Compound & Symmetry & System & Theory & Remark & Result \\
\hline
hydroxylated hexagonal La2O3(0001) surface with 10.0 OH/nm² & - & reaction O-HfCl3* + H2O → O-HfCl2(OH)* + HCl (co-reactant's ligand exchange; following O-H* + HfCl4 → O-HfCl3* + HCl; the grafted Hf is bonded to one O and two OH of the surface), 1.20 nm² cell & RPBE//r²SCAN+rVV10 & not checked against measurements & adsorption energy before reaction (negative if bound) -0.39 eV; reaction energy (from the separated reactants to the separated products) 0.52 eV; reaction energy (from the separated reactants to the adsorbed products, before desorption) 0.45 eV; desorption energy of the gaseous product 0.07 eV \\
t-ZrO2 (112) slab in vacuum (P42/nmc, 8 cation layers) & - & indexed on a 3.6 × 3.6 × 5.2 Å cell, with 2 H2O taken up on each face per 37 Å² cell & r²SCAN+rVV10 & not checked against measurements; it may have no barrier to the lower form; only metastable & mean cation Bader charge in cation layer 1 (counted from the surface, mean of both faces) 2.69 e; mean cation Bader charge in cation layer 2 (counted from the surface, mean of both faces) 2.68 e; mean cation Bader charge in cation layer 3 (counted from the surface, mean of both faces) 2.69 e; mean cation Bader charge in cation layer 4 (counted from the surface, mean of both faces) 2.68 e \\
the reaction BH3* → BH2* + H* on Rh(111) precovered with 23.8 B per nm² & - & 1.01 nm² cell & rev-vdW-DF2 & the layer has a lower arrangement that the search missed; the surface itself rearranges; counts from the reactant's rearranged layer; the top may be too high, as its layer is in a higher form than the reactant's & B-H distance in the transition state (breaking bond) 2.14 Å; magnitude of the transition state's imaginary frequency (rigid slab) 47 cm-1; net Bader charge on the adsorbate in the transition state -0.23 e; zero-point correction to the forward barrier -0.09 eV \\
the aqueous cleavage of the Ge-O bond of Ge(OH)3-OGe(OH)3 (a cluster model of GeO2) by HF & - & 3 further explicit waters, etchant at 1 mol/L, associative path & ωB97M-V/SMD//B3LYP-D4 & this method missed its lab check & gas-phase electronic part of the Gibbs energy barrier at 25 °C -50.5 kJ/mol; continuum solvation part of the Gibbs energy barrier at 25 °C 11.7 kJ/mol; zero-point part of the Gibbs energy barrier at 25 °C 11.8 kJ/mol; thermal enthalpy part of the Gibbs energy barrier at 25 °C -4.9 kJ/mol; entropic (-TΔS) part of the Gibbs energy barrier at 25 °C 64.6 kJ/mol \\
first intermediate in the aqueous cleavage of the Si-Si bond of Si(OH)F-Si on an edge of a ten-atom cage cut from silicon and capped with H, as on a (100) face (a cluster model of silicon) by F⁻ & - & 3 further explicit waters, etchant at 1 mol/L, associative path; at this point: adduct & ωB97M-V/SMD//B3LYP-D4 & - & Si-Si Wiberg bond order (bond to the leaving group) 0.88; intrinsic atomic orbital charge on the central Si 1.23 e; intrinsic atomic orbital charge on the leaving Si -0.04 e \\
HfCl4⁺ + H2O dissociation channel of isolated HfCl4(OH2)⁺ & - & - & ωB97M-V//ωB97X-D3(BJ) & not checked against measurements & dissociation energy at 0 K 1.87 eV \\
amorphous In-Zn mixed oxide with a molar In-to-Zn ratio of 1:5 & - & Zn atom (bonded to 4 O at 1.93 to 2.01 Å) (the higher in coupling of 2 such), defect-free, quenched sample 1 & LAK on r²SCAN geometries & such values missed their lab check; a learned potential made the glass & quadrupole coupling C_Q of ⁶⁷Zn 25.4 MHz \\
self-trapped holes (a peroxide at charge +2) in amorphous In-Ga-Zn oxide (In:Ga:Zn = 3:2:1) & - & on atoms within a few Å of an O site at the top of the valence band, originally bonded to In at 2.01 Å, In at 2.04 Å, In at 2.11 Å & HISS & a learned potential made the glass; not checked against measurements, and a related check on crystals missed; a single hole may be bound too weakly; one site in one model & transition level below conduction band (+2/+1) 1.50 eV; transition level below conduction band (+1/0) 2.20 eV; transition level above valence band (+2/+1) 1.85 eV; transition level above valence band (+1/0) 1.15 eV \\
amorphous InGaZnO4 quenched at 270 K/ps & - & Ga atom (bonded to 6 O; 2.80 Å from the defect) at interstitial H (charge -1; as a hydroxyl; nearest metals Zn at 2.5 Å, Ga at 2.8 Å, In at 2.9 Å, Zn at 3.0 Å and Ga at 3.1 Å) & LAK on r²SCAN geometries & such values missed their lab check; a learned potential made the glass; metals trap two of the electrons, and in HSE06 such forms are almost never as stable as charge +1; includes a lasting rearrangement of the glass & quadrupole coupling C_Q of ⁷¹Ga -21.0 MHz \\
amorphous In-Ga-Zn-O (In:Ga:Zn = 1:1:2) & - & Zn atom (bonded to 4 O at 1.90 to 2.24 Å), defect-free, quenched sample 1 & DFT-r2SCAN & such values missed their lab check; a learned potential made the glass & quadrupole coupling C_Q of ⁶⁷Zn 31.8 MHz; field-gradient asymmetry η 0.28 \\
the reaction CH3CHCHN(CH3)CH3* → N(CH3)2* + CH3CHCH* on Ni/Si-terminated NiSi(111) & - & - & harmonic transition-state theory on RPBE//rev-vdW-DF2 & - & log10 of the forward rate constant in s⁻¹ (200 °C) 6.2; log10 of the forward rate constant in s⁻¹ (300 °C) 7.6; log10 of the forward rate constant in s⁻¹ (400 °C) 8.6; log10 of the backward rate constant in s⁻¹ (300 °C, per site at unit coverages) -6.3; log10 of the reaction probability per collision from the gas (300 °C) -9.0 \\
dimerized (100) surface of Si0.5Ge0.5 with (2×1) periodicity and one hydrogen atom adsorbed on each dimer atom & - & surface Si atom (bonded to H, Si and Ge, and to O of the adsorbate; level with the adsorbate-free surface's top heavy atom) beside reacted SOCl2 (split into ClOS (on Si) and Cl (on Ge)), coverage 0.82 per nm² & HSE06 ΔSCF on r²SCAN+rVV10 geometries & its lab check passed, but had no case like this; one random arrangement of the alloy; other products may be lower & core-level Si 2p3/2 binding energy (from the vacuum level of the adsorbate-free surface, calibrated to one measured line) 104.99 eV; core-level Si 2p3/2 binding-energy shift (relative to the substrate's own line) 0.99 eV \\
a-SiO2 (4.1 OH/nm²) & - & reaction [C5H9O2]* + Ru(tmm)(CO)3 → [C5H9O2]Ru(tmm)(CO)2* + CO (Ru(tmm)(CO)3 = tricarbonyl(trimethylenemethane)ruthenium) at a full inhibitor layer of pivalic acid (bound by tBuCOOH + OH* → C5H9O2* + H2O; 2.8 per nm²), 1.45 nm² cell & r²SCAN+rVV10 & not checked against measurements; an unconfirmed saddle; one patch of a glass that a learned potential made; the slab has a lower form & transition-state energy (relative to the separated reactants) 1.55 eV; activation barrier (from the adsorbed state) 2.19 eV \\
gas-phase reaction e + Fe(CO)3 → CO⁺ + Fe(CO)2 + 2e & - & - & CCSD(T)//ωB97X-D3(BJ) & not checked against measurements; spin-contaminated & thermochemical threshold energy at 0 K 15.36 eV \\
wurtzite Al0.75Sc0.25N with Ga on 8.33% of the cation sites & - & stress-free, one quasi-random Al32Sc12Ga4N48 cell, single domain & DFT-r2SCAN & not checked against measurements & piezoelectric constant e33 2.05 C/m²; piezoelectric constant e31 -0.66 C/m²; piezoelectric constant e15 -0.26 C/m²; piezoelectric constant e31,f of a clamped film -1.66 C/m² \\
amorphous In-Ga-Zn-O (In:Ga:Zn = 4:2:3) & - & In atom (bonded to 6 O; 2.65 Å from the defect) at an O vacancy (charge +2; the missing O was bonded to 2 In, 1 Ga and 1 Zn; nearest metals Zn at 2.0 Å, In at 2.2 Å, Ga at 2.3 Å, In at 2.6 Å and Zn at 3.1 Å) & DFT-r2SCAN & not checked against measurements; a learned potential made the glass; without the cell's charged background, about 0.2 eV higher per unit of positive charge; with the core hole its sign may differ & initial-state In 1s binding-energy shift (relative to its element's mean in the defect-free film) 0.42 eV; initial-state In 1s binding-energy shift (relative to the same atom without the defect) 0.19 eV \\
Si dangling bond (Si₂O back-bonds) near the interface of SiO2 with Si0.75Ge0.25(001) strained to the Si lattice & - & 0.7 Å into the Si0.75Ge0.25 from interface 2, total charge 0, reaction: Si-H + HF → Si-F + H2 & r²SCAN+rVV10 & one path at one site in one model; an end point may not be fully relaxed; the products have a lower arrangement; not checked against measurements & energy of the final state relative to the neutral passivated site alone and HF in the gas -0.41 eV \\
wurtzite-structure GaN & - & (0001) film at 0% biaxial strain, lowest unconstrained path found for polarization reversal in 48 formula units & DFT-r2SCAN & not checked against measurements & switching barrier 121.4 meV per formula unit \\
corundum (Al2O3) & - & N_O, charge +2, spin 1/2, about C1 symmetry, nucleus: O with 4 Al at 1.85 to 2.01 Å, 2.41 Å from the atom with the most spin & PBEsol on HSE06 geometries & - & isotropic ¹⁷O hyperfine coupling a -9.88 MHz; axial ¹⁷O hyperfine coupling b (A∥ = a + 2b) -17.7 MHz; quadrupole coupling eQVzz/h of ¹⁷O 1.83 MHz; net spin on the atom (in its Voronoi cell) 0.106 electrons \\
an O vacancy near the interface of amorphous Al2O3 on amorphous InGa3Zn2O8 & - & 0.4 Å into the amorphous Al2O3 from interface 2 & DFT-r2SCAN & one site in one model; one charge is only metastable; a nearby site is lower; a lower state of another sort isn't counted; the same calculation in HSE06 missed its lab check & transition level above valence band of amorphous InGa3Zn2O8 (+1/0) 1.89 eV \\
clean (0001) surface of ruthenium & - & bis(cyclopentadienyl)dimethylhafnium adsorbed, 1.01 nm² cell & rev-vdW-DF2//r²SCAN+rVV10 & this method missed its lab check on desorption & molecular adsorption energy (negative if bound) -1.61 eV \\
hexagonal AlN & P6_3mc, No. 186 & P_N at the inversion domain boundary with the IDB* structure on the (10-10) plane, charge 0 & HSE06 on r²SCAN geometries & not checked against measurements & segregation energy (on the site nearest the fault plane, negative if bound) 0.126 eV; segregation energy (on the lowest site near the fault, negative if bound) -0.029 eV \\
monoclinic HfO2 & P2_1/c, No. 14 & N_i, charge 0, spin 1/2, about C1 symmetry, nucleus: N with 1 O at 1.39 Å and 3 Hf at 2.19 to 2.77 Å, part of the defect and with the most spin & DD-PBE0 on HSE06 geometries & - & isotropic ¹⁴N hyperfine coupling a 23.8 MHz; axial ¹⁴N hyperfine coupling b (A∥ = a + 2b) 37.9 MHz; quadrupole coupling eQVzz/h of ¹⁴N -6.22 MHz; net spin on the atom (in its Voronoi cell) 0.705 electrons \\
cubic Ir & Fm-3m, No. 225 & suspended (110)-oriented film, 1.09 nm in thickness,, 8 atomic layers & RPBE on rescaled r²SCAN geometries & not checked against measurements & excess energy over the bulk crystal (0 K) 0.432 eV/atom; excess energy per nominal surface area (0 K) 2.59 J/m² \\
gas-phase dissociative ionization e⁻ + GaCl2(NHtBu) → GaCl(NHtBu) + Cl⁺ + 2 e⁻ & - & - & r²SCAN-D4//ωB97X-D3(BJ) & not checked against measurements & thermochemical threshold energy at 0 K 17.29 eV \\
gas-phase reaction CoCp(CO)(OH2) → CoCp(CO) + H2O & - & - & r²SCAN-D4//PBE0-D3(BJ) & this method missed its lab check; a ground state's spin is unsure & bond dissociation enthalpy at 298 K 28.4 kJ/mol \\
reaction OsO2(g) + e⁻ → OsO⁺(g) + O(g) + 2e⁻ & - & - & r²SCAN-D4//ωB97X-D3(BJ) & not checked against measurements; a ground state's spin is unsure & thermochemical threshold energy at 0 K 15.66 eV \\
gas-phase CF3⁺ production via e⁻ + CH2FCF3 → CF3⁺ + CH2F + 2e⁻ & - & parent molecule: 1,1,1,2-tetrafluoroethane & B2GP-PLYP-D3(BJ)//ωB97X-D3(BJ) & this method's mean absolute error is over its lab check's limit & thermochemical threshold energy at 0 K 13.10 eV \\
clean (110) surface of molybdenum & - & reaction MoCl5 → MoCl4* + Cl* at a full inhibitor layer of pentanenitrile (bound by BuCN → C5H8N* + ½ H2; 2.6 per nm²), less one molecule per cell,, 1.54 nm² cell & r²SCAN+rVV10 & - & Bader charge of the reacting Cl atom at the transition state -0.60 e \\
hydrogen-passivated silicon (001) surface with 2×1 periodicity & - & reaction BH3(g) + H* → BH2* + H2(g) (exchange with a surface group; the two bonds swap partners) at a surface Si atom, 2.36 nm² cell & r²SCAN+rVV10 & not checked against measurements; other bonds change too & reaction energy (from the separated reactants to the separated products) -0.14 eV \\
Ta(NH2)Cl4* dissociation into TaCl4* + NH2* on the nitrogen-terminated (10-11) surface of ε-TaN & - & - & r²SCAN+rVV10//rev-vdW-DF2 & the same calculation in rev-vdW-DF2 missed its lab check; a bond is so stretched that an adsorbate may be little more than its pieces & activation barrier from the adsorbed reactant 0.32 eV \\
amorphous In-Ga-Zn-O (In:Ga:Zn = 1:2:1) & - & O atom (neighbours Ga at 1.83 Å (which has 4 O), Ga at 1.90 Å (4 O), Zn at 2.08 Å (4 O); 2.48 Å from the defect) at an O vacancy (charge +2; the missing O was bonded to 1 In, 2 Ga and 1 Zn; nearest metals Ga at 2.4 Å, Zn at 2.5 Å, In at 2.5 Å, Ga at 2.8 Å and Ga at 3.6 Å) & r²SCAN ΔSCF & not checked against measurements; a learned potential made the glass; without the cell's charged background, about 0.2 eV higher per unit of positive charge & core-level O 1s binding-energy shift (relative to its element's mean in the defect-free film) 0.45 eV \\